ZrV4Ru5 in No. 123, neutral Zr vacancy (Vac_Zr), 40-atom host supercell, chemical potentials taken from the elemental phases by PBEsol → formation energy E_f 3.15 eV
Sr2Rh4Sn3Sb in No. 115, neutral Sb-on-Rh antisite (Sb_Rh) (site 2 of 3), 30-atom host supercell, chemical potentials taken from the elemental phases by MACE-MPA-0 (machine-learned potential) → formation energy E_f 1.16 eV
CaLa2SbN in No. 123, neutral N vacancy (V_N), 40-atom host supercell, chemical potentials taken from the elemental phases by HSE06 (remark: doubtful: it includes the strain energy of another functional's geometry) → formation energy E_f 3.46 eV
WPt14Pd in No. 123, neutral Pt vacancy (V_Pt) (site 5 of 5), 32-atom host supercell, chemical potentials taken from the elemental phases by r2SCAN → formation energy E_f 1.07 eV